Computed values

crystal; system; functional; remark; result
hydroxylated monoclinic HfO2(-111) surface (2.3 terminal OH/nm², 2.3 bridging OH/nm²); "surface Hf atom (bonded to 6 O, and to O of the adsorbate; 1.6 Å below the adsorbate-free surface's top heavy atom; one of 2 alike) beside the adsorbed product of the step O-Hf(OMe)3* + H2O → O-Hf(OH)(OMe)2* + MeOH (earlier: Hf(OMe)4 monomer binds at O-H and loses OMe as MeOH), θ = 0.76 nm⁻²"; HSE06 ΔSCF on r2SCAN+rVV10 geometries; "its lab check passed, but had no case like this; the product may have lower forms; less sure for a transition metal in a compound"; core-level Hf 4f7/2 binding-energy shift (relative to the substrate's own line) 0.18 eV
amorphous SiO2 surface at a coverage of 4.1 OH per nm²; Hf atom (bonded to 4 I, and to 2 O of the surface) of intact adsorbed HfI4, θ = 0.69 nm⁻²; r2SCAN ΔSCF on r2SCAN+rVV10 geometries; "not checked against measurements; one small patch, and a learned potential made the glass; the surface is metastable, as it has a lower form; less sure for a transition metal in a compound"; "core-level Hf 4f7/2 binding-energy shift (relative to Hf bonded to 4 I in gaseous HfI4) -0.95 eV; initial-state part of the Hf 4f7/2 shift (relative to Hf bonded to 4 I in gaseous HfI4) -0.38 eV; final-state (screening) part of the Hf 4f7/2 shift (relative to Hf bonded to 4 I in gaseous HfI4) -0.57 eV"